Calculated properties

- CdZnS2 (P3m1): HSE06 hybrid DFT calculated smallest direct gap 2.305 eV
- PdNiSi2 (Pmn21): DFT (PBEsol) formation energy -0.56 eV per atom
- Ge8SSe7 (Cm): DFT (PBE) calculated E_g 0.72 eV
- CaTiO2F2 (R3m): SevenNet-0 (machine-learned potential) wavenumber of the lowest-lying optical phonon at the Brillouin zone centre (negative if imaginary) 104.0 1/cm